We ran r2SCAN+rVV10 on MgZr5N6 (P-3m1) and found that its compression modulus is 237 GPa.
When Te2Y3 (R-3m, rhombohedral) is calculated with DFT (r2SCAN), the compression modulus is 55 GPa.